compound & symmetry & method & lightness in the CIE L*a*b* color space & a* value & yellowness (b*) & C* \\
\hline
Ge$_3$Ir$_4$La$_2$Rh & P$\bar{4}$m2 & r²SCAN & 75 & 1 & 5 & 5 \\
InNi$_2$Sc$_6$ & Immm & r²SCAN & 77 & 2 & 3 & 4 \\